Calculated properties

We ran DFT (LDA) on P_S in rock-salt strontium sulfide (1 in 27) and found that its net spin moment of the cell is 1 μB and its largest spin moment on one atom is 0.569 μB.

We ran DFT-r2SCAN on N substituting for O (4-fold site) in InAlO3 in P63/mmc (1 in 18) and found that its net spin moment of the cell is 1 μB and its largest spin moment on one atom is 0.436 μB.

We ran PBE+D3 on C_N (site 2 of 2) in β-germanium nitride in P63/m (1 in 16) and found that its net spin moment of the cell is 0.999 μB and its largest spin moment on one atom is 0.383 μB.

We ran PBEsol+D3(BJ) on a neutral As vacancy (next to 3 Al and 1 Ga) in GaAl3PAs3 in Pm (32-atom cell) (remark: doubtful) and found that its net spin moment of the cell is 0.231 μB and its largest spin moment on one atom is 0.026 μB.

We ran DFT-PBEsol on Ba substituting for La in KLaO2 in R-3m (1 in 7) and found that its net spin moment of the cell is 0.999 μB and its largest spin moment on one atom is 0.085 μB.

When neutral V_N in wurtzite boron nitride (36-atom cell) is calculated with DFT-PBEsol, the net spin moment of the cell is 0.969 μB and the largest spin moment on one atom is 0.154 μB.

When neutral H_i in ordered Ga0.5Al0.5N in P3m1 (36-atom cell) is calculated with WC, the net spin moment of the cell is 0.926 μB and the largest spin moment on one atom is 0.213 μB.

We ran DFT-PBE on S_I (4-fold site) in cesium lead iodide (CsPbI3) in I4/mcm (16.7% S) (remark: doubtful) and found that its net spin moment of the cell is 0.184 μB and its largest spin moment on one atom is 0.056 μB.

When neutral H_i in ordered Hf0.75Ti0.25O2 in I-42m (24-atom cell) is calculated with DFT-PBEsol, the net spin moment of the cell is 1 μB and the largest spin moment on one atom is 0.507 μB.

When N substituting for O (next to 1 Si) in HfSiO4 in P-6m2 (1 in 24) is calculated with DFT-PBEsol, the net spin moment of the cell is 1 μB and the largest spin moment on one atom is 0.492 μB.

When N substituting for O (next to 3 Ca and 3 Sr) in Sr2CaO3 in P-3m1 (under -2.4% of biaxial strain in the (0001) plane ({111} on the underlying cubic axes), 1 in 12) is calculated with DFT-HSE06 (remark: doubtful), the net spin moment of the cell is 1 μB.

We ran PBE+D3 on Sr_Cs in ordered Cs0.5K0.5H in R-3m (1 in 7) (remark: doubtful: the k-mesh, or the interpolation on it, may be too coarse) and found that its net spin moment of the cell is 0.000 μB and its largest spin moment on one atom is 0.000 μB.